Calculated properties

At the PBEsol on HSE06 geometries level, a substitutional Mg dopant next to a H interstitial defect in diamond (carbon) (charge +1, spin 1, about C3v symmetry, nucleus: H with 1 C at 1.01 Å and 1 Mg at 1.58 Å, part of the defect, 2.22 Å from the atom with the most spin) shows a ¹H isotropic hyperfine coupling constant of 0.23 MHz, a ¹H dipolar hyperfine coupling T (A∥ = a_iso + 2T) of 0.19 MHz and an atomic spin population (Voronoi partitioning) of 0.042 electrons.

According to r2SCAN on HSE06 geometries, a La-on-Hf substitution next to a H interstitial defect in ferroelectric orthorhombic hafnium oxide (charge +1, spin 1/2, about C1 symmetry, nucleus: H with 1 O at 0.97 Å, 2 Hf at 2.40 to 2.43 Å and 1 La at 2.87 Å, part of the defect, 3.94 Å from the atom with the most spin) (remark: a lower, rearranged state exists; the electron may be partly the host's own) has a ¹H isotropic hyperfine coupling constant of -0.31 MHz, a ¹H dipolar hyperfine coupling T (A∥ = a_iso + 2T) of 0.83 MHz and an atomic spin population (Voronoi partitioning) of 0.000 electrons.